Computed values

| Compound | Symmetry | System | Theory | Remark | Result |
|---|---|---|---|---|---|
| Mg3Cd3SSe5 | Cm | - | DD-RSH-CAM | - | calculated widest gap near the Fermi level 3.190 eV; calculated gap between filled and empty levels 3.190 eV |
| BaIr<sub>4</sub>Si<sub>4</sub> | #87 | aluminum on the silicon site, 1/12 substitution | hybrid DFT (HSE06) | - | density of states within about 0.4 eV of the Fermi level 0.224 states/eV per atom |
| Rb<sub>2</sub>CaThSe<sub>4</sub> | #10 | neutral missing thorium atom, 32-atom supercell, elemental reference states | DFT (PBEsol) | - | formation energy 10.23 eV |
| Ca<sub>2</sub>Ni<sub>2</sub>Ge | - | (100) film, ca. 9 Å thick, in the ordered crystal's own setting, outermost Ca sites occupied by Li | HSE03 | - | density of states within about 0.2 eV of the Fermi level 0.473 states/eV per atom |
| Mg<sub>3</sub>VO<sub>4</sub> | #65 | calcium on the magnesium site (site 1 of 2), 1/12 substitution | r2SCAN+D3(BJ) | - | net spin moment of the cell 0.000 μB; largest spin moment on one atom 2.337 μB |
| MgInVCl<sub>6</sub> | #149 | - | r2SCAN+rVV10 | - | formation energy -1.70 eV per atom |
| Hf<sub>6</sub>Si<sub>2</sub>P | #157 | - | BEEF-vdW | - | density of states within about 0.4 eV of the Fermi level 0.378 states/eV per atom |
| TiTa<sub>2</sub>Nb<sub>6</sub> | #12 | - | r2SCAN+SOC | - | density of states within about 0.4 eV of the Fermi level 1.337 states/eV per atom |
| Sn<sub>5</sub>Ge<sub>3</sub>Si<sub>4</sub> | #6 | gallium on the silicon site (next to 2 Ge and 2 Si), 1/8 substitution | DFT (PBEsol) | - | density of states within about 0.4 eV of the Fermi level 0.145 states/eV per atom |
| dimagnesium germanide | #157 | - | HISS | - | density of states within about 0.4 eV of the Fermi level 0.148 states/eV per atom |
| Mo<sub>5</sub>Ge<sub>3</sub>C | #193 | tungsten on the molybdenum site (8-fold site), 1/20 substitution | hybrid DFT (HSE06) | - | density of states within about 0.4 eV of the Fermi level 0.504 states/eV per atom |
| NiCuIn<sub>4</sub> | #123 | (101) surface, d<sub>slab</sub> = 3.6 Å | DFT (PBEsol) | - | surface energy 0.85 J/m² |
| NiCuIn<sub>3</sub> | #156 | neutral missing indium atom (next to 3 Cu, 6 In and 2 Ni), cell size N<sub>atoms</sub> = 30 | DFT (r2SCAN) | doubtful | density of states within about 0.4 eV of the Fermi level 0.294 states/eV per atom |
| HfZr<sub>2</sub>TiS<sub>6</sub>O<sub>2</sub> | #5 | - | DFT (r2SCAN) | - | formation energy -1.91 eV per atom |
| Hf<sub>6</sub>RhSn<sub>2</sub> | #189 | neutral antisite hafnium on the tin sublattice, cell size N<sub>atoms</sub> = 27 | BLYP | - | density of states within about 0.4 eV of the Fermi level 0.885 states/eV per atom |
| Pd<sub>5</sub>Ag<sub>2</sub> | #15 | - | PET-MAD-S 1.6 (machine-learned potential) | - | formation energy -0.01 eV per atom |